Calculated properties

formula, system, functional, remark, result
"thermal ALD of Mo5Si3 on Si-terminated Mo5Si3(110) from Mo(C6H6)2, then SiH3CH3", "doses: 10 Pa for 2 s then 100 Pa for 10 s, with 5 s purges", a mean-field microkinetic model on optB88-vdW//rev-vdW-DF2 (worse than guessing on published processes), "this model missed its lab check; the model has no sink for the precursor's carbon, so any that stays limits growth; no growth of Mo5Si3, with solid C favoured; that may be false, as this functional puts deposition too far uphill; the lack of growth may be false, as a ligand can't leave in the model", net Mo loading per cycle at T = 100 °C 0.00 atoms/nm²; net Si loading per cycle at T = 100 °C 0.00 atoms/nm²; net Mo loading per cycle at T = 200 °C 0.00 atoms/nm²; net Si loading per cycle at T = 200 °C 0.00 atoms/nm²
thermal ALD of MoSi2 from MoF5 followed by Si2Cl6 and then H2 on the Si-terminated h-MoSi2(10-11) surface, "doses: 10 Pa for 2 s then 100 Pa for 10 s then 100 Pa for 10 s, with 5 s purges", a mean-field microkinetic model on RPBE//rev-vdW-DF2 (worse than guessing on published processes), "this model missed its lab check; saturation is unsure, as dense layers rebuild the surface; no growth of MoSi2; that may be false, as this functional puts deposition too far uphill", net Mo loading per cycle at T = 100 °C 0.00 atoms/nm²; net Si loading per cycle at T = 100 °C 0.00 atoms/nm²; net Mo loading per cycle at T = 200 °C 0.0095 atoms/nm²; net Si loading per cycle at T = 200 °C -0.014 atoms/nm²; net Mo loading per cycle at T = 300 °C 0.023 atoms/nm²; net Si loading per cycle at T = 300 °C 0.00 atoms/nm²
"thermal (plasma-free) ALD of Mo on Mo(110), Mo(CH2CHCH2)4 + H2O chemistry", "doses: 10 Pa for 2 s then 100 Pa for 10 s, with 5 s purges", a mean-field microkinetic model on r²SCAN+rVV10//rev-vdW-DF2 (worse than guessing on published processes), "this model missed its lab check; the precursor already loosens a ligand as it lands; the model has no sink for the precursor's carbon, so any that stays limits growth; saturation is unsure, as dense layers rebuild the surface; no growth of Mo, with solid MoC favoured; that may be false, as this functional puts deposition too far uphill", net Mo loading per cycle at T = 300 °C 0.0068 atoms/nm²